| compound | space group | theory | result |
|---|---|---|---|
| Mn3N2 (trimanganese dinitride) | P4/mmm | PBEsol | a-axis length 2.813 Å; cell parameter along the c axis 11.57 Å |
| BaCa4Zn | P4/mmm | r2SCAN+SOC | electronic density of states near the Fermi level (within about 0.2 eV) 1.228 states/eV per atom |